{"compound": "SrBiO3", "space_group": "C2/c, No. 15", "system": "Sn_Bi (site 2 of 2), 1 out of 8", "method": "SCAN", "remark": "doubtful: it includes the strain energy of another functional's geometry", "substitution energy [eV]": -1.92}
{"compound": "CoGa4Al", "space_group": "I4/mcm, No. 140", "system": "neutral Ga_Al, 24-atom supercell", "method": "GGA-PBEsol", "density of states within about 0.4 eV of the Fermi level [states/eV per atom]": 0.397}
{"compound": "Pt2ZnGa2", "space_group": "P-3m1, No. 164", "method": "r2SCAN+SOC", "density of states within about 0.4 eV of the Fermi level [states/eV per atom]": 0.290}
{"compound": "LaSc2Ni", "space_group": "P4/mmm", "system": "(110) surface, 9.2 Å film", "method": "r2SCAN meta-GGA", "mean distance to the nearest neighbour [Å]": 2.672, "distance between the film's outermost nuclei [Å]": 7.071, "shortest distance between two atoms [Å]": 2.494}
{"compound": "TiPt3SSe7", "space_group": "Cm, No. 8", "system": "neutral V_Se (site 3 of 7), 24-atom host supercell, chemical potentials taken from the elemental phases", "method": "DFT-LDA", "remark": "doubtful: it includes the strain energy of another functional's geometry", "formation energy [eV]": 1.94}
{"compound": "Si2OSe3", "space_group": "C2/m, No. 12", "method": "r2SCAN+D3(BJ)", "calculated band gap [eV]": 2.44}
{"compound": "As2SSe2", "space_group": "C2/m, No. 12", "system": "Cl_Se (3-fold site), 1 out of 12", "method": "MACE-MPA-0 (machine-learned potential)", "remark": "doubtful: it includes the strain energy of another functional's geometry", "substitution energy [eV]": -0.64}
{"compound": "SnSi4C2Ge3", "space_group": "Cm, No. 8", "system": "neutral C_Si (next to 1 C), 30-atom supercell", "method": "r2SCAN meta-GGA", "density of states within about 0.4 eV of the Fermi level [states/eV per atom]": 0.137}
{"compound": "In3GaPAs3", "space_group": "P3m1, No. 156", "system": "Si_As (next to 3 Ga and 1 In), 1 out of 12", "method": "PET-OMat-S (machine-learned potential)", "substitution energy [eV]": 1.09}
{"compound": "CaFeO2Cl", "space_group": "C2/m", "system": "(100) surface, 14.1 Å film", "method": "HSE03", "remark": "not the ground state", "largest spin moment on one atom [μB]": 4.049}
{"compound": "NiPtO3", "space_group": "R-3, No. 148", "system": "Cl_O, 1 out of 24", "method": "GGA-PBEsol", "remark": "not the ground state", "net spin moment of the cell [μB]": 15, "largest spin moment on one atom [μB]": 1.448}
{"compound": "La3Pd2Ag", "space_group": "R-3c, No. 167", "method": "r2SCAN+D3(BJ)-ATM", "formation energy [eV/atom]": -0.54}
{"compound": "Cd6S4TeSe", "space_group": "C2, No. 5", "method": "WC", "remark": "doubtful: it includes the strain energy of another functional's geometry", "energy of mixing from Cd3S2Se and Cd3S2Te in the C2/c structure [meV/atom]": 2.377}
{"compound": "Hf2VS2Se4", "space_group": "Cm, No. 8", "system": "two-dimensional structure, 2-layer", "method": "vdW-DF2", "magnetic moment [μB/atom]": 0.12}
{"compound": "Sr4Mg3", "space_group": "Cmmm", "system": "Li substituting for Mg, 1 in 12", "method": "r2SCAN meta-GGA", "substitution energy [eV]": 0.09}
{"compound": "V4N3", "space_group": "I4/mmm", "system": "(100) surface, 4.0 Å film", "method": "GGA-PBEsol", "surface energy [J/m2]": 1.46}
{"compound": "(0001) BaMn3As3 surface", "space_group": "P6_3/m, No. 176", "system": "slab thickness = 6.1 Å", "method": "PBEsol+DMFT", "largest lasting moment of a d shell in the paramagnet [μB]": 2.501, "largest instantaneous moment of a d shell [μB]": 2.977}
{"compound": "(010) Ca6Zn5Ga surface", "space_group": "Cmmm, No. 65", "system": "slab thickness = 22.9 Å", "method": "SG4", "density of states within about 0.2 eV of the Fermi level [states/eV per atom]": 0.680}
{"compound": "BaH5O3Cl", "space_group": "P4/nmm", "system": "Y substituting for Ba, 1 in 4", "method": "MACE-MPA-0+D3(BJ) (machine-learned potential)", "substitution energy [eV]": -0.36}
{"compound": "Ta5Al6", "space_group": "Cmmm", "method": "GGA-PBEsol", "calculated band gap [eV]": 0.00}
{"compound": "Ag2SnS2Se", "space_group": "Cmc21", "system": "(100) surface, 6.1 Å film", "method": "HISS+SOC", "electron affinity [eV]": 3.70}
{"compound": "FeCo2Pt5Ni2", "space_group": "P2/m", "system": "(110) surface, 6.9 Å film", "method": "r2SCAN meta-GGA", "magnetic moment [μB/atom]": 1.16}
{"compound": "Ca2Ir3ZnGa4", "space_group": "P-4m2, No. 115", "system": "neutral Ga_Ir (4-fold site), 30-atom supercell", "method": "r2SCAN meta-GGA", "density of states within about 0.4 eV of the Fermi level [states/eV per atom]": 0.412}
{"compound": "CsHg2GaTe4", "space_group": "I222, No. 23", "method": "r2SCAN meta-GGA", "remark": "doubtful", "hole mass (harmonic mean over directions) [m_e]": 0.921}
{"compound": "LiCu2AgZrSe4", "space_group": "P-42m, No. 111", "method": "LAK", "remark": "doubtful: it includes the strain energy of another functional's geometry", "formation energy [eV/atom]": -0.85}
{"compound": "NbMoCu2Al8", "space_group": "P312", "method": "GGA-PBEsol", "density of states within about 0.4 eV of the Fermi level [states/eV per atom]": 0.607}
{"compound": "ZnWO4", "space_group": "P2/c", "system": "Bi substituting for W, 1 in 8", "method": "r2SCAN+D3(BJ)-ATM", "net spin moment of the cell [μB]": 1, "largest spin moment on one atom [μB]": 0.128}
{"compound": "(010) Na2CrF4 surface", "space_group": "P2_1/c, No. 14", "system": "slab thickness = 9.4 Å", "method": "MACE-MPA-0 (machine-learned potential)", "surface energy [J/m2]": 0.40}
{"compound": "(110) Ni3Te2Se4 surface", "space_group": "C2/m, No. 12", "system": "slab thickness = 14.4 Å", "method": "SOGGA", "density of states within about 0.2 eV of the Fermi level [states/eV per atom]": 0.649}
{"compound": "(100) Y3Cu2 surface", "space_group": "Cmmm, No. 65", "system": "slab thickness = 4.4 Å", "method": "HSE06 hybrid DFT", "calculated band gap [eV]": 0.00}
{"compound": "Cs2OsO2Cl4", "space_group": "I4/mmm", "method": "HSE06 hybrid DFT", "calculated widest gap near the Fermi level [eV]": 3.422, "calculated gap between filled and empty levels [eV]": 3.422}
{"compound": "(100) Mg5Sc3 surface", "space_group": "I4/mmm, No. 139", "system": "slab thickness = 12.6 Å", "method": "r2SCAN meta-GGA", "density of states within about 0.2 eV of the Fermi level [states/eV per atom]": 1.019}